First-principles data

Q: What does r²SCAN give for a (101)-oriented surface of Mn4Sn3 [Pnma]?
A: The γ_surf is 0.98 J/m².

Task: estimate the r²SCANh result for In6Ga7BiP14 [R3].
Answer: calculated Eg^SOC 0.89 eV, ρ_calc 4.64 g/cc and ΔE vs. competing phases 100 meV atom⁻¹

Task: estimate the r²SCAN result for SrRu8O20 [P-421m].
Answer: magnetic moment 0.00 μ_B/atom

Q: What does r²SCAN give for a (311)-oriented surface of TiTaIr2 [P4/mmm]?
A: The γ_surf is 2.53 J/m².